Measurements on GeSe2 (amorphous) find an optical gap of 2.2 eV (optical absorption). According to DFT (PBE), tetragonal GeSe2 (germanium(IV) selenide) (I-42d) has a calculated energy band gap of 1.63 eV. According to GW (G₀W₀@PBEsol), trigonal In2Ga2SSe3 (P3m1) has a calculated energy band gap of 0.98 eV.